Computed values

When Au substituting for Mg (site 1 of 2) in Mg2Cd6S3Se5 (Cm) (1 in 4) is calculated with LDA (remark: doubtful: the moment doesn't fit the electron count, so bands are partly filled on this k-mesh), the net spin moment of the cell is 0.556 μB and the largest spin moment on one atom is 0.126 μB.

We ran optB88-vdW on TaLaSi3 (P6_3/mmc) and found that its density of states within about 0.2 eV of the Fermi level is 0.421 states/eV per atom.

When the (010) ordered Mg0.2Cd0.8Se surface (Cm) (6.4 Å thin film) is calculated with r²SCAN, the ionization potential is 6.0 eV.

When the (100) CoLuH3 surface (Cmcm) (5.3 Å thin film) is calculated with HSEsol (remark: doubtful: this k-mesh is coarse for a metal), the work function is 2.7 eV.

We ran r2SCAN+D3(BJ)-ATM on Ca substituting for Mg in chalcopyrite MgSiP2 (I-42d) (1 in 10) and found that its substitution energy is -0.3 eV.

When the (11-20) surface of Mn4AlSnC2 (P-6m2) (4.4 Å film) is calculated with HISS (remark: not the ground state; doubtful), the work function is 4.0 eV.

When the (010) Ga2Pt4Ca3 surface (C2/m) (6.4 Å thin film) is calculated with WC (remark: doubtful), the density of states within about 0.2 eV of the Fermi level is 0.450 states/eV per atom.

We ran r2SCAN+D3(BJ) on a Cd(S) center (site 1 of 2) in S (P3_221) (doped with 3.7% cadmium) and found that its mean distance from the doped site to its 2 nearest neighbours is 2.485 Å and its change in volume per atom is 0.038 %.

We ran r²SCAN on the (001) V2WO6 surface (P4_2/mnm) (12.9 Å thin film) (remark: doubtful: it includes the strain energy of another functional's geometry) and found that its surface energy is 1.5 J/m2.

We ran PBEsol on Ni substituting for Fe in FePt3 (P4/mmm) (1 in 8) (remark: doubtful) and found that its density of states within about 0.4 eV of the Fermi level is 1.012 states/eV per atom, its spin polarisation near the Fermi level is -7.34 %, its net spin moment of the cell is 5.587 μB and its largest spin moment on one atom is 3.288 μB.

We ran HSEsol on the (11-20) surface of RhCoPt2 (R-3m) (6.7 Å film) (remark: doubtful: it includes the strain energy of another functional's geometry) and found that its surface energy is 2.3 J/m2.

We ran r²SCAN on the (010) BeRbCl3 surface (Cmc2_1) (6.9 Å thin film) and found that its surface energy is 0.1 J/m2.

We ran MACE-MPA-0 (machine-learned potential) on Hf4CN3 (P-3m1) and found that its lowest optical phonon at the zone centre (negative if imaginary) is 77.66 cm⁻¹.

We ran rMS-RPBEl on the (110) ordered SrMg0.5Zn0.5 surface (P4/mmm) (5.5 Å thin film) (remark: doubtful) and found that its density of states within about 0.2 eV of the Fermi level is 0.883 states/eV per atom.

When S substituting for Te (6-fold site) in K2Te3 (Pnma) (1 in 24) is calculated with PBEsol, the substitution energy is 0.1 eV.

When Zr4O (Pm-3m) is calculated with r²SCAN, the density of states within about 0.4 eV of the Fermi level is 0.754 states/eV per atom.

When the (010) surface of TiAu9 (C2/m) (8.0 Å film) is calculated with PET-OMat-S (machine-learned potential), the surface energy is 1.1 J/m2.

We ran r²SCAN on a Ge(Ga) center in AlGaPdLa (R3m) (1/8 substitution) and found that its density of states within about 0.4 eV of the Fermi level is 0.596 states/eV per atom.

We ran mBEEF on a neutral V-on-Ta antisite (site 2 of 2) in Ta2NbV3N6 (P-6) (36-atom cell) and found that its density of states within about 0.4 eV of the Fermi level is 0.272 states/eV per atom.

In experiments on undoped Zr3N4 (cubic (c-Zr3N4), I-43d), the band gap is 1.6 eV. When a Li(Zr) center in c-Zr3N4 (I-43d) (1/12 substitution) is calculated with B3PW91 (remark: doubtful), the theoretical widest gap near the Fermi level is 1.615 eV, the net spin moment of the cell is 0.250 μB and the largest spin moment on one atom is 0.024 μB.

When a Ge(Ga) center in GaIn2P2Sb (Imm2) (1/5 substitution) is calculated with r²SCAN, the substitution energy is 1.6 eV.

When a He(i)^× center in GaK (Pnma) (gallium-rich, 32 atoms/cell) is calculated with r2SCAN+D3(BJ), the formation energy is 0.3 eV.

We ran SevenNet-0+D3(BJ) (machine-learned potential) on Zn2CdMgSi2O8 (Pm) and found that its shear modulus (Hill average) is 62.46 GPa, its Young's modulus (Hill average) is 167.1 GPa, its highest zone-centre vibration of the computed cell is 789.1 cm⁻¹, its energy of mixing from CdZnSiO4 and MgZnSiO4 in the P2/m structure is 5.952 meV/atom, its Poisson's ratio (Hill average) is 0.338 and its longitudinal speed of sound in a polycrystal is 6.740 km/s.

When the (10-10) SnHgCa surface (P6_3mc) (12.5 Å thin film) is calculated with LDA (remark: doubtful: it includes the strain energy of another functional's geometry), the surface energy is 1.1 J/m2.